Calculated properties

| crystal | symmetry | functional | remark | result |
|---|---|---|---|---|
| NaNbN₂ | R3̄m | G0W0 with the Wannier-Mott model (from r²SCAN) | with the binding by the Wannier-Mott model | lowest direct excitonic transition energy from G₀W₀ and the Bethe–Salpeter equation 2.02 eV |
| ilmenite-type TlSbO₃ | - | G0W0 with the Bethe-Salpeter equation (from r²SCAN) | - | lowest direct excitonic transition energy from G₀W₀ and the Bethe–Salpeter equation 4.18 eV; computed binding energy of the exciton associated with the optical gap 0.37 eV |
| Ca₂AgTaO₆ | P2₁/m | G0W0 with the Bethe-Salpeter equation (from r²SCAN) | - | lowest direct excitonic transition energy from G₀W₀ and the Bethe–Salpeter equation 1.69 eV; computed binding energy of the exciton associated with the optical gap 0.45 eV |
| cristobalite-type BPO4 | I-4 | G0W0 with the Bethe-Salpeter equation (from r²SCAN) | - | lowest direct excitonic transition energy from G₀W₀ and the Bethe–Salpeter equation 10.37 eV; computed binding energy of the exciton associated with the optical gap 1.32 eV |